Computed values

With LAK, we obtain for Ti2PSb (P63/mmc) (+1% uniaxial strain along [11-20]) an electronic density of states near the Fermi level (within about 0.2 eV) of 0.364 states/eV per atom, a strain-induced change in total energy of 0.930 meV per atom and a σ_uniaxial (tensile > 0) of 1.500 GPa.

Calculations on TiPtTe4 (P2/m) (at 6 GPa) with r²SCAN+rVV10 yield an electronic density of states near the Fermi level (within about 0.2 eV) of 0.525 states/eV per atom.

Calculations on Ni3MnTe2Se2 (Cmm2, orthorhombic) with PBEsol+SOC yield an electronic density of states near the Fermi level (within about 0.2 eV) of 0.570 states/eV per atom.

Calculations on vacancy-ordered double perovskite MoRb2Br6 with HLE17 yield an electronic density of states near the Fermi level (within about 0.2 eV) of 0.665 states/eV per atom, a near-EF spin polarization of 100 % and a maximum spin magnetic moment on a single atom of 2.026 μ_B.

With DFT (LDA), we obtain for AuGaSTe (R3m) an electronic density of states near the Fermi level (within about 0.2 eV) of 0.245 states/eV per atom and a Fermi-surface average of vF of 3.733 10⁵ m/s.

Calculations on Sr2Au6Pb (Fm-3m) with MS1 yield an electronic density of states near the Fermi level (within about 0.2 eV) of 0.307 states/eV per atom.

Calculations on YB6 (Pm-3m, cubic) with MVS yield an electronic density of states near the Fermi level (within about 0.2 eV) of 0.115 states/eV per atom.

With DFT (r2SCAN), we obtain for B2 FeSi (+1% biaxial strain in the (111) plane) (remark: doubtful: the k-mesh, or the interpolation on it, may be too coarse) an electronic density of states near the Fermi level (within about 0.2 eV) of 0.273 states/eV per atom and a Fermi-surface average of vF of 1.511 10⁵ m/s.

Calculations on Ru5Ir (Amm2) with hybrid DFT (HSE06) yield an electronic density of states near the Fermi level (within about 0.2 eV) of 0.594 states/eV per atom.

Calculations on ReRu3 (P63/mmc) with LDA+SOC (remark: doubtful) yield an electronic density of states near the Fermi level (within about 0.2 eV) of 0.701 states/eV per atom.

With DFT (PBEsol), we obtain for Bi2Ag3 (C2/m, monoclinic) (on the lattice of Ag3In2) an electronic density of states near the Fermi level (within about 0.2 eV) of 0.380 states/eV per atom.

Calculations on LaSb (P4/mmm, tetragonal) with hybrid DFT (HSE06) yield an electronic density of states near the Fermi level (within about 0.2 eV) of 0.455 states/eV per atom and a Fermi-surface average of vF of 4.366 10⁵ m/s.